First-principles data

Calculations on an In atom (bonded to 6 O; 2.67 Å from the defect) at interstitial H (charge -1; as a hydroxyl; nearest metals In at 2.3 Å, In at 2.7 Å, Zn at 2.8 Å, In at 2.8 Å and Zn at 3.0 Å) in amorphous In-Zn oxide (In:Zn = 1:1) with r²SCAN (remark: such values missed their lab check, which had only other elements; a learned potential made the glass; it may ionize in a larger cell; metals trap two of the electrons, and in HSE06 such forms are almost never as stable as charge +1; includes a lasting rearrangement of the glass) yield a C_Q (e²qQ/h) of ¹¹⁵In of -108 MHz and an electric-field-gradient (EFG) asymmetry η of 0.80.
Calculations on the etch step (*N)2(*NH)SiH + H2O(g) → (*N)2(*NH)Si(OH) + H2(g) (H2O replacing H) on β-Si$_{3}$N$_{4}$(0001) with surface group densities of 6.0 nm⁻² for NH$_{2}$ and 6.0 nm⁻² for NH (A$_{cell}$ = 1.50 nm²) with HSE06-D3(BJ)//r2SCAN+rVV10 yield a lowest unoccupied energy level of the slab relative to vacuum after the reaction step and removal of any gaseous product of -0.75 eV.
With ωB97M-V without VV10//ωB97X-D3(BJ), we obtain for gaseous CrH (name: chromium monohydride) a permanent dipole moment (PDM) of 3.50 D.
With harmonic transition-state theory on RPBE//rev-vdW-DF2, we obtain for the reaction Al(C2H5)(Cp)* → Al(Cp)* + C2H5* on Al/Rh-terminated RhAl(110) a log10 of the rate constant of the forward reaction in s⁻¹ at 200 °C of 5.1, a log10 of the rate constant of the forward reaction in s⁻¹ at 300 °C of 6.6, a log10 of the rate constant of the forward reaction in s⁻¹ at 400 °C of 7.7 and a log₁₀(k_−1/s⁻¹), reverse step, per site with θ = 1 for each reacting adsorbate, T = 300 °C of 3.0.
With r2SCAN molecular dynamics, we obtain for the recoil ejection of Cu from the surface of pristine Cu(111) after an uptake of 1.5 F atoms nm⁻² (kick along the outward normal to the Cu atom, which has 9 Cu-Cu and 1 Cu-F bonds to the surface and lies 1.40 Å below the highest atom, 0.66 nm² cell at 0 K, one trajectory after a recoil of 5.706 eV) (remark: may be off, as the trajectory didn't conserve energy well) a magnetic moment from the spin density inside the Cu's atomic spheres at a simulation time of 121.97 fs of 0.00 μ_B and a magnetic moment from the spin density inside the Cu's atomic spheres at a simulation time of 154.66 fs of 0.26 μ_B.
Calculations on GaN (space group P63mc) with 2.08% Zn occupancy of the Ga sites (9.2×10²⁰ Zn atoms per cm³) (regularly spaced neutral dopants, constrained to the pristine r2SCAN cell, no SO coupling) with TASK on r2SCAN geometries (remark: the same calculation in HSE06 missed its lab check) yield a ΔE$_{BM}$ (pristine host, rigid-band model, equal hole density) of 0.235 eV, a hole optical mass from rigid-band filling of the pure host to the same carrier concentration of 1.41 mₑ and a rigid-band unscreened plasma energy of the pristine host at equal hole density of 0.946 eV.
With HSE, we obtain for interstitial H next to interstitial N in monoclinic HfO2 (space group P21/c) (charge -1, spin 1/2, about C1 symmetry, nucleus: Hf with 7 O at 2.05 to 2.36 Å and 1 N at 2.32 Å, 2.32 Å from the atom with the most spin) (remark: this charge is never the stable one; the isotropic part lacks core polarization) a ¹⁷⁷Hf A-tensor eigenvalue of smallest magnitude of 32.2 MHz, a ¹⁷⁷Hf principal hyperfine coupling constant (middle by magnitude) of 32.3 MHz and a principal component of A(¹⁷⁷Hf) with the largest absolute value of 46.6 MHz.
Calculations on the C–N complex (C$_{\mathrm{Si}}$–N$_{\mathrm{i}}$) in silicon (charge 0, C1 symmetry, local vibrational mode: the 5th highest of 5) with r²SCAN yield a ¹²C→¹³C isotope shift of the harmonic frequency for the defect's C atom of -17.3 cm^-1 and a change in harmonic wavenumber when one silicon-28 atom 2.00 Å from the defect's carbon is replaced by silicon-30 of -2.4 cm^-1.
With RPBE//rev-vdW-DF2, we obtain for an adlayer of atomic Ni on Ni-terminated δ-Ni2Si(100) (axes b < a < c) (slab cell with a surface area of 1.05 nm²) (remark: not checked against measurements; the surface itself rearranges; lies above a mixture of thinner and denser layers in rev-vdW-DF2) a ΔE$_{f}$ per adsorbate at 19.1 nm^-2 vs. Ni(s), mean of 0.17 eV.
With harmonic transition-state theory on optB88-vdW//rev-vdW-DF2, we obtain for the reaction AlH(CH3)Cl* → AlHCl* + CH3* on Al-terminated θ-CuAl2(001) (remark: the same calculation in rev-vdW-DF2 missed its lab check on barriers) a log10 of the rate constant of the forward reaction in s⁻¹ at 200 °C of 5.7, a log10 of the rate constant of the forward reaction in s⁻¹ at 300 °C of 6.8, a log10 of the rate constant of the forward reaction in s⁻¹ at 400 °C of 7.6, a log₁₀(k_−1/s⁻¹), reverse step, per site with θ = 1 for each reacting adsorbate, T = 300 °C of 7.8 and a base-10 logarithm of the reactive sticking coefficient at 300 °C of 0.0.
Calculations on MoCl5 adsorbed on a full inhibitor layer of 3-hexyne (bound by hexyne → C6H9* + ½ H2; 3.3 per nm²), less one molecule per cell, on clean (110) facet of Mo (in-plane cell area 1.54 nm²) with r2SCAN+rVV10 yield a shortest Cl–Mo distance between the molecule and the surface (Cl in the molecule, Mo in the surface) of 2.41 Å, a minimum distance between molybdenum atoms of the molecule and surface molybdenum atoms of 2.60 Å, an elevation of the precursor's Mo above the highest non-hydrogen atom of the undisturbed layer of -1.6 Å and a sum of the Bader net atomic charges over the adsorbed molecule of -1.86 e.
Calculations on wurtzite GaN with Nd on 8.33% of the cation sites (stress-free, one quasi-random Ga44Nd4N48 cell, single domain) with HSE (remark: not checked against measurements) yield a stress-form piezoelectric constant (e33) of 0.96 C/m², a stress-form piezoelectric constant (e31) of -0.46 C/m², a stress-form piezoelectric constant (e15) of -0.31 C/m² and an e$_{31}$,eff of a substrate-clamped thin film of -0.76 C/m².
With PBEsol + Boltzmann transport with a constant relaxation time, we obtain for scandium monogermanide (space group Cmcm) (DFT-r2SCAN optimised structure, c$_{0}$ < a$_{0}$ < b$_{0}$) (remark: the same calculation in r2SCAN missed its lab check on Hall coefficients for a constant mean free path; so anisotropic that a polycrystal's value can lie far from the mean) an ordinary Hall effect (OHE) coefficient in a weak a-axis magnetic field at 295 K (negative for electrons) of -0.635 ×10⁻¹⁰ m³/C, an ordinary R$_{H}$ (B ∥ b, B → 0, 295 K) of 4.48 ×10⁻¹⁰ m³/C, a low-field ordinary Hall coefficient R$_{H}$ at 295 K for B ∥ c of 10.7 ×10⁻¹⁰ m³/C and a directionally averaged low-field Hall coefficient R$_{0}$ at T = 295 K of 4.85 ×10⁻¹⁰ m³/C.
With RPBE//rev-vdW-DF2, we obtain for the reaction Co(CO)2* → Co(CO)* + CO* on Co(0001) (remark: this method puts whole depositions too far uphill) a surface reaction energy ΔE, each adsorbate in its own cell of 0.16 eV.
With PBE0-D3(BJ)//ωB97X-D3(BJ), we obtain for the gas-phase reaction HfCpCl3 + Si(NH2)4 → Hf(NH2)CpCl2 + SiCl(NH2)3 (second reactant: a molecular model of an amino group; surface modeled: silicon nitride) (remark: not checked against measurements; the pair has a much lower bound form, so the molecule may stay on the site instead) a ΔH$_{r}$(T = 298 K) of 42.5 kJ mol⁻¹.
With r2SCAN-D4/SMD//B3LYP-D4, we obtain for H$_{3}$O⁺-assisted hydrolysis of Si(OH)$_{2}$F–OSiH$_{3}$ (a cluster mimicking SiO$_{2}$) at the Si–O bond in water (associative attack at 1 molar etchant, with 4 more water molecules included explicitly) (remark: this method missed its lab check; probably too high, as the hydronium must stay beside the bond) a TS4 Gibbs energy ΔG referenced to the separate reactants at 25 °C (Si–O bond rupture) of 63.4 kJ mol⁻¹ and a product-complex free energy at 25 °C, referenced to the free reactants of 37.4 kJ mol⁻¹.